DFT results

We ran RPBE//rev-vdW-DF2 on the reaction Ru(acac)3* → Ru(acac)2* + acac* on Ru(10$\bar{1}$5) predosed with 5.9 NH per nm² (1.69 nm² cell, acac: acetylacetonate) (remark: the layer rearranges into a higher form than its reference, and a lower one may exist; the search may have missed a lower arrangement of the layer) and found that its E$_{TS}$ − E(gas-phase reactant) is 2.59 eV.
We ran optB88-vdW//rev-vdW-DF2 on the reaction Rh(C2H4)2(Cp)* → Rh(C2H4)(Cp)* + C2H4* on Rh(211) precovered with 1.7 (Cp) per nm² (simulation cell of 1.78 nm² in the surface plane) (remark: the same calculation in rev-vdW-DF2 missed its lab check on clean surfaces' barriers; the layer rearranges into a higher form than its reference, and a lower one may exist; the search may have missed a lower arrangement of the layer) and found that its E$_{TS}$ − E(gas-phase reactant) is -2.53 eV.
When the reaction HCOOH* → HCO* + OH* on Mo(110) precovered with 2.3 (EtCp) per nm² (simulation cell of 1.75 nm² in the surface plane) is calculated with r²SCAN+rVV10//rev-vdW-DF2 (remark: the same calculation in rev-vdW-DF2 missed its lab check on clean surfaces' barriers; any barrier to entering the layer is left out), the E$_{TS}$ − E(gas-phase reactant) is -1.49 eV.
We ran r²SCAN+rVV10//rev-vdW-DF2 on CH$_{3}$OH(ads) → CH$_{3}$O(ads) + H(ads) on Me-amd-precovered (2.5 nm⁻²) Ir(111) (1.61 nm² cell, Me-amd: N,N'-dimethylacetamidinate) (remark: the same calculation in rev-vdW-DF2 missed its lab check on clean surfaces' barriers; any barrier to entering the layer is left out) and found that its E$_{TS}$ − E(gas-phase reactant) is -0.13 eV.